When a-Ga–Ge–Si–Se (9 at.% Ga, 18 at.% Ge, 13 at.% Si and 60 at.% Se) is calculated with hybrid DFT (HSE06) (remark: a learned potential made the glass), the theoretical gap without tail states is 2.470 eV.
When a-As–Te (16 at.% As and 84 at.% Te) is calculated with hybrid DFT (HSE06) (remark: a learned potential made the glass), the theoretical gap without tail states is 1.108 eV.
We ran hybrid DFT (HSE06) on a-Ge–Se–S (26 at.% Ge, 37 at.% Se and 37 at.% S) (remark: a learned potential made the glass) and found that its theoretical gap without tail states is 2.694 eV.
We ran hybrid DFT (HSE06) on a-Si–As–Sb–Te–Se (9 at.% Si, 19 at.% As, 12 at.% Sb, 18.6 at.% Te and 41.4 at.% Se) (remark: a learned potential made the glass) and found that its theoretical gap without tail states is 1.915 eV.
When a-Ge–As–Te–S (14 at.% Ge, 45 at.% As, 17.6 at.% Te and 23.4 at.% S) is calculated with hybrid DFT (HSE06) (remark: a learned potential made the glass), the theoretical gap without tail states is 1.786 eV.
We ran hybrid DFT (HSE06) on a-As–Te–S (40 at.% As, 48.6 at.% Te and 11.4 at.% S) (remark: a learned potential made the glass) and found that its theoretical gap without tail states is 1.475 eV.
When amorphous Ge30As12Te33.6Se24.4 is calculated with hybrid DFT (HSE06) (remark: a learned potential made the glass), the theoretical gap without tail states is 1.538 eV.
When amorphous As38Ge13Te49 is calculated with r2SCAN+D3 (remark: a learned potential made the glass), the theoretical gap without tail states is 1.057 eV.
When amorphous As50Ga5Se23.4S21.6 is calculated with hybrid DFT (HSE06) (remark: a learned potential made the glass), the theoretical gap without tail states is 2.072 eV.
When amorphous Ge38S62 is calculated with hybrid DFT (HSE06) (remark: a learned potential made the glass), the theoretical gap without tail states is 2.815 eV.
We ran hybrid DFT (HSE06) on a-Ge–Si–Sb–Se (30 at.% Ge, 9 at.% Si, 19 at.% Sb and 42 at.% Se) (remark: a learned potential made the glass) and found that its theoretical gap without tail states is 1.590 eV.
We ran hybrid DFT (HSE06) on amorphous As20Se47.2S32.8 (remark: a learned potential made the glass) and found that its theoretical gap without tail states is 2.410 eV.
When a-Ge–Si–Sb–Se–S (15 at.% Ge, 14 at.% Si, 9 at.% Sb, 37.8 at.% Se and 24.2 at.% S) is calculated with hybrid DFT (HSE06) (remark: a learned potential made the glass), the theoretical gap without tail states is 2.601 eV.
When a-Ge–Si–Sb–Te–Se (21 at.% Ge, 12 at.% Si, 19 at.% Sb, 38.4 at.% Te and 9.6 at.% Se) is calculated with hybrid DFT (HSE06) (remark: a learned potential made the glass), the theoretical gap without tail states is 1.385 eV.
We ran hybrid DFT (HSE06) on a-As–S (21 at.% As and 79 at.% S) (remark: a learned potential made the glass) and found that its theoretical gap without tail states is 2.838 eV.
When a-Si–Sb–Te–Se (18 at.% Si, 19 at.% Sb, 38.4 at.% Te and 24.6 at.% Se) is calculated with hybrid DFT (HSE06) (remark: a learned potential made the glass), the theoretical gap without tail states is 1.869 eV.
When amorphous Ge21Si5Te74 is calculated with hybrid DFT (HSE06) (remark: a learned potential made the glass), the theoretical gap without tail states is 1.338 eV.
We ran hybrid DFT (HSE06) on a-Ge–Si–Te–Se (32 at.% Ge, 10 at.% Si, 36.5 at.% Te and 21.5 at.% Se) (remark: a learned potential made the glass) and found that its theoretical gap without tail states is 1.584 eV.
We ran hybrid DFT (HSE06) on a-Si–As–Te (8 at.% Si, 16 at.% As and 76 at.% Te) (remark: a learned potential made the glass) and found that its theoretical gap without tail states is 1.353 eV.
When a-Ge–Si–As–Se–S (23 at.% Ge, 16 at.% Si, 7 at.% As, 29.7 at.% Se and 24.3 at.% S) is calculated with hybrid DFT (HSE06) (remark: a learned potential made the glass), the theoretical gap without tail states is 2.435 eV.
We ran hybrid DFT (HSE06) on a-Ge–Si–Te (22 at.% Ge, 11 at.% Si and 67 at.% Te) (remark: a learned potential made the glass) and found that its theoretical gap without tail states is 1.380 eV.
We ran hybrid DFT (HSE06) on a-Si–As–Te (7 at.% Si, 22 at.% As and 71 at.% Te) (remark: a learned potential made the glass) and found that its theoretical gap without tail states is 1.317 eV.
We ran r2SCAN+D3 on a-Ge–Sb–Te–Se (20 at.% Ge, 11 at.% Sb, 35.9 at.% Te and 33.1 at.% Se) (remark: a learned potential made the glass) and found that its theoretical gap without tail states is 1.254 eV.
When a-Si–As–Te–Se (14 at.% Si, 38 at.% As, 11 at.% Te and 37 at.% Se) is calculated with hybrid DFT (HSE06) (remark: a learned potential made the glass), the theoretical gap without tail states is 2.138 eV.
We ran hybrid DFT (HSE06) on amorphous germanium-tellurium (30 at.% Ge and 70 at.% Te) (remark: a learned potential made the glass) and found that its theoretical gap without tail states is 1.168 eV.
When a-Ge–Te (37 at.% Ge and 63 at.% Te) is calculated with hybrid DFT (HSE06) (remark: a learned potential made the glass), the theoretical gap without tail states is 1.202 eV.
When a-Ge–As–Te (9 at.% Ge, 27 at.% As and 64 at.% Te) is calculated with r2SCAN+D3 (remark: a learned potential made the glass), the theoretical gap without tail states is 0.994 eV.
We ran hybrid DFT (HSE06) on a-Ge–As–Se (14 at.% Ge, 41 at.% As and 45 at.% Se) (remark: a learned potential made the glass) and found that its theoretical gap without tail states is 2.082 eV.
We ran r2SCAN+D3 on a-Ge–As–Se (10 at.% Ge, 29 at.% As and 61 at.% Se) (remark: a learned potential made the glass) and found that its theoretical gap without tail states is 1.752 eV.
When a-As–Te–Se (54 at.% As, 12 at.% Te and 34 at.% Se) is calculated with r2SCAN+D3 (remark: a learned potential made the glass), the theoretical gap without tail states is 1.440 eV.